Simulation summary

Calculations on a Ga atom (neighbours O at 1.84, 1.84, 1.86 and 1.87 Å; nearest metal Zn at 3.17 Å) in InGaZnO4 (amorphous, quench rate = 3 K/ps) (defect-free, quenched sample 3) with r2SCAN ΔSCF (remark: not checked against measurements; a learned potential made the glass) yield a core-electron binding energy shift ΔCEBE of Ga 2p from the Ga mean in the defect-free film of -0.28 eV.
Calculations on a Ga atom (neighbours O at 1.84, 1.86, 1.89 and 1.90 Å; nearest metal Ga at 3.18 Å) in amorphous Ga2O3 (defect-free, quenched sample 3) with r2SCAN ΔSCF (remark: not checked against measurements; a learned potential made the glass) yield a core-electron binding energy shift ΔCEBE of Ga 2p from the Ga mean in the defect-free film of 0.03 eV.